When V_O + Se near the interface of a-SiO2 on a-InGaZnO4 (model 2) (within non-crystalline InGaZnO4, 1.2 Å from interface no. 1) is calculated with hybrid DFT (HSE06) (remark: one site in one model; the defect moves or rebonds away from this site; a nearby site is lower; a lower structure may be missing; not checked against measurements), the E_bind of Se (isolated-atom reference, positive = stable against loss of the atom), EF at the amorphous InGaZnO4 CBM is 3.20 eV.